Computed values

the reaction Al(CH3CH(CH2)CH3)3F* + IrF5* → Al(CH3CH(CH2)CH3)2F* + Ir(CH3CH(CH2)CH3)F5* on Al/Ir-terminated IrAl(110) by optB88-vdW//rev-vdW-DF2 (remark: the same calculation in rev-vdW-DF2 missed its lab check; a bond is so stretched that an adsorbate may be little more than its pieces; the barrier may be far too high, as the path may not begin at the reactant's lowest pose; the path may not begin at the reactant's pose; only an estimate, as no saddle converged) -> activation barrier from the separately adsorbed reactants 1.05 eV
surface reaction WO(OH)Cl<sub>2</sub>* + H* ⟶ WOCl<sub>2</sub>* + H<sub>2</sub>O* on the W(110) slab by RPBE//rev-vdW-DF2 (remark: the path's real top is probably higher; only an estimate, as no saddle converged; further bonds break past the saddle) -> activation barrier from the separately adsorbed reactants 1.43 eV
the reaction CoCl2* + Si* → CoCl* + SiCl* on Co/Si-terminated CoSi2(110) by optB88-vdW//rev-vdW-DF2 (remark: the same calculation in rev-vdW-DF2 missed its lab check; the saddle is only one stage's, and another may be higher; DFT didn't follow the whole path) -> activation barrier from the separately adsorbed reactants 0.42 eV
reaction HfI<sub>4</sub>* + SiI<sub>3</sub>* → HfI<sub>3</sub>* + SiI<sub>4</sub>* on Si-terminated HfSi(210) (axes b < c < a) by RPBE//rev-vdW-DF2 (remark: an adsorbate has partly split; close to its periodic image, so may depend on the cell's size; the barrier may be too low, as DFT didn't follow the whole path; a much lower path may exist) -> activation barrier from the separately adsorbed reactants 1.21 eV